{"compound": "Ba₂RhZnN", "space_group": "P4/mmm", "method": "r²SCAN+rVV10", "optical reflectivity R at 450 nm [%]": 50, "optical reflectivity R at 550 nm [%]": 53, "optical reflectivity R at 633 nm [%]": 49, "optical reflectivity R at 650 nm [%]": 48}